Simulation summary

Tl2AgIrCl6 in P-3m1 by WC => theoretical electronic band gap 1.80 eV
Hf2SnGeO8 in Cmmm, No. 65 by PBEsol => effective mass of electrons 0.34 mₑ
PbGe2Si5 in Cm, No. 8 by r2SCAN (remark: without LO-TO splitting) => ω_max(Γ) 497 cm-1
Cs2CaCdSb2 in P-4m2 by r2SCAN => effective mass of electrons 0.17 mₑ
Cd3Zr in P4/mmm, No. 123 by PET-OMat-S (machine-learned potential) => E_f -0.08 eV/atom
Ga2AlNP2 in I-4m2, No. 119, +3% uniaxial strain along [001] by MS-PBEl => theoretical lowest direct band-gap energy E_dir 0.650 eV
In2Si in I4/mcm, No. 140, on the lattice of In2Al by PBEsol (remark: without LO-TO splitting) => ω_max(Γ) 209 cm-1
TaWMo4 in C2/m, No. 12 by vdW-DF2 => density of states within about 0.4 eV of the Fermi energy 0.554 states/eV per atom